wurtzite CoO(0001) with 5.7 bridging OH per nm² (a model of native cobalt oxide), MoCl5 adsorbed on a full inhibitor layer of aniline (bound by aniline + OH* → C6H6N* + H2O; 3.6 per nm²), lateral cell area 1.40 nm², under 10 Pa of gas by transition-state theory on rev-vdW-DF2//r²SCAN+rVV10 (remark: not checked against measurements; it binds more strongly between the inhibitors; the adsorbed precursor is ionized, so this holds only at about one per cell; this method nearly closes the oxide's gap; with estimated vibrations) -> log10 of the equilibrium fractional coverage of the molecular (non-dissociated) precursor state at 400 °C, ignoring its reactions -1.8
the gas-phase protolysis MoOCl3 + CH3OH → MoO(CH3O)Cl2 + HCl by r²SCAN-D4//ωB97X-D3(BJ) (remark: the same calculation in ωB97M-V missed its lab check on transition metals' reaction enthalpies) -> enthalpy change of the reaction at 298 K -3.7 kJ mol⁻¹
N-Si2Ga dangling bond near the polar Al0.25Ga0.75N/Si3N4 interfaces, 1.1 Å into the amorphous Si3N4 from interface 1, the metal face, (0001), of Al0.25Ga0.75N against Si3N4, total charge 0, reaction: N-H + H′2 → N-H′ + HH′ by HSE06 hybrid DFT (remark: one path at one site in one model; an end point may not be fully relaxed; more than one step, with one saddle converged; not checked against measurements) -> reverse barrier 1.87 eV
free-standing brookite TiO2(100) slab with 5 cation layers, clean slab, indexed to a 9.2 × 5.4 × 5.1 Å bulk cell by one-shot HSE06 on r²SCAN+rVV10 orbitals and geometries (remark: this method missed its lab check; the k-mesh can miss a band edge) -> ionization energy (IE) from the bulk VBM to the higher of the two faces' vacuum levels 8.90 eV, ionisation energy I from bulk E_v at the face with lower E_vac 8.74 eV
gaseous [LiI]2, name: lithium iodide dimer by PBE0-D3(BJ)//ωB97X-D3(BJ) (remark: not checked against measurements) -> ionisation energy (vertical) 8.82 eV, adiabatic ionisation potential (AIP) for forming the rearranged cation 8.22 eV, E(neutral) − E(anion) with both at the neutral equilibrium geometry 0.30 eV, AEA with rearrangement upon electron attachment 0.45 eV, vertical detachment energy of the rearranged anion 1.62 eV
CH4 on the (321) surface of molybdenum by r²SCAN+rVV10//rev-vdW-DF2 (remark: the same calculation in rev-vdW-DF2 missed its lab check on binding energies) -> harmonic free energy of adsorption at 10 Pa and 200 °C 0.59 eV, harmonic free energy of adsorption at 10 Pa and 300 °C 0.78 eV, harmonic free energy of adsorption at 10 Pa and 400 °C 0.96 eV
gaseous Ta(NMe2)⁺, quartet, cation of: (dimethylamido)tantalum by ωB97X-D3(BJ) (remark: a ground state's spin is unsure) -> distance between Ta and N 1.869 angstrom
2×1-reconstructed Si(100) with both atoms of each dimer terminated by one H apiece, reaction Si-H* + Ru(EtCp)(dmpd) → Si-Ru(dmpd)* + EtCpH (with further changes of bonds; Ru(EtCp)(dmpd) = (2,4-dimethylpentadienyl)(ethylcyclopentadienyl)ruthenium), A = 1.18 nm² per cell by r²SCAN+rVV10 (remark: not checked against measurements) -> final-state energy with products adsorbed, relative to reactants at infinite separation 0.33 eV